According to r2SCAN+rVV10, the ligand transfer F* + SiCl(CH3)3 → Cl* + SiF(CH3)3, which hands Cl to a top Ga atom (originally bonded to 5 F) on GaF<sub>3</sub>(01-12) surface at its five-coordinated site (surface area of 2.01 nm² per cell) has a Bader charge of the reacting Ga atom in the activated complex of 2.15 e, a Bader charge of the reacting F atom in the activated complex of -0.79 e, a Bader charge of the reacting Si atom in the activated complex of 2.88 e and a Bader charge of the reacting Cl atom in the activated complex of -0.60 e.

According to r2SCAN+rVV10, the reaction AsH2* → AsH* + H* (decomposition of an adsorbed fragment; the group's H moves to a surface Sb atom that is three or more bonds from its site, and its As atom bonds to a surface Ga atom that is two bonds from its site) at two bonded surface atoms (Ga-AsH2 and Sb-H) on otherwise bare GaSb(110) (A = 1.58 nm² per surface cell) (remark: the surface rearranged as it relaxed) has a net charge of the reacting Ga atom from Bader analysis of the transition state of 0.45 e, a net charge of the reacting Sb atom from Bader analysis of the transition state of -0.15 e, a net charge of the reacting As atom from Bader analysis of the transition state of -0.18 e and a net charge of the reacting H atom from Bader analysis of the transition state of -0.13 e.

According to r2SCAN+rVV10, the reaction PH3(g) + CH3* → PH2* + CH4(g) (exchange with a surface group; the molecule's H atom bonds to the surface group's C atom, and the rest of the molecule stays on the surface) at a surface Ga atom on otherwise clean GaAs(111)A with the 2×2 reconstruction (next to an H-covered As atom, in-plane cell area 1.66 nm²) has a net charge of the reacting Ga atom from Bader analysis of the transition state of 0.86 e, a net charge of the reacting C atom from Bader analysis of the transition state of -0.43 e, a net charge of the reacting P atom from Bader analysis of the transition state of 0.80 e and a net charge of the reacting H atom from Bader analysis of the transition state of 0.20 e.

At the r2SCAN+rVV10 level, the reaction PH3(g) + Cl* → PH2* + HCl(g) (exchange with a surface group; the molecule's H atom bonds to the surface group's Cl atom, and the rest of the molecule stays on the surface) at a surface Ga atom on GaP(110), otherwise clean (H* on a neighboring P, 1.25 nm² periodic cell) (remark: the saddle may be that of another motion; charges from the smooth valence density) shows an atoms-in-molecules (Bader) charge on the reacting gallium in the activated complex of 0.88 e, an atoms-in-molecules (Bader) charge on the reacting chlorine in the activated complex of -0.34 e, an atoms-in-molecules (Bader) charge on the reacting phosphorus in the activated complex of 0.56 e and an atoms-in-molecules (Bader) charge on the reacting hydrogen in the activated complex of 0.35 e.